hybrid DFT (HSE06) gives La2SnO5 (No. 62) a magnetic moment of 0.00 μB/atom.

DFT (r2SCAN) gives V6MnSi (No. 200) a highest magnetic moment on any atom of 2.24 μB, a μ_0M_s of 0.01 T, a spin polarization ratio at the Fermi energy (absolute value) of 3 % and an energy change from FM to the most stable non-FM ordering of 77 meV per magnetic atom.